{"formula": "β phase of the clean In₀.₅Ga₀.₅As(001)-c(4×4) surface", "case": "reaction 2 As (top layer) → As2(g) + a dimer vacancy (desorption of a group V dimer) at the two atoms of one dimer (bare As and bare As), for the centre dimer of a block in a cell of 1.38 nm²", "xc": "r2SCAN+rVV10", "remark": "not checked against measurements; for the first to leave a perfect terrace; one random arrangement of the alloy", "net reaction energy to the desorbed, separated products [eV]": 3.75}